{"compound": "CsBr2Cl", "space_group": "Pmc21", "system": "gap: HSE06, wavelength: 589, thickness: 500", "method": "r²SCAN with spin-orbit coupling, by independent particles and with the shift to HSE06's gap, at 589 nm", "refractive index at 589 nm including spin-orbit coupling (for photon energies below the direct gap)": 2.21, "refractive-index anisotropy Δn at 589 nm (when below the direct energy gap, including spin-orbit effects)": 0.946}
{"compound": "SrHgTi2O6", "space_group": "P42/nmc", "system": "gap: HSE06, wavelength: 589, thickness: 500", "method": "r²SCAN with spin-orbit coupling, by independent particles and with the shift to HSE06's gap, at 589 nm", "refractive index at 589 nm including spin-orbit coupling (for photon energies below the direct gap)": 2.56, "refractive-index anisotropy Δn at 589 nm (when below the direct energy gap, including spin-orbit effects)": 0.051}